DFT results

Ru(cyclo[C(CH2CH2)CHCHCHCHCH])(chd) adsorbed on Ru(10-15) (chd: 1,3-cyclohexadiene) was studied in rev-vdW-DF2 (remark: a bond is so stretched that an adsorbate may be little more than its pieces; some starts fell apart, so it may be short-lived), where its net Bader charge on the adsorbate equals -0.70 e, its work function change on adsorption (one adsorbate per 1.69 nm²) equals -0.97 eV and its highest harmonic wavenumber of the adsorbate equals 3096 cm-1.